IrBr3 (iridium bromide) (R-3) by r2SCAN+D4 → calculated minimum direct band gap 1.96 eV
MnSe (manganese selenide) (P4/nmm) by r2SCAN meta-GGA → largest local moment 4.11 μ_B, magnetisation μ_0M 0.00 T, FM stabilisation energy against the most favourable competing order -353 meV per magnetic atom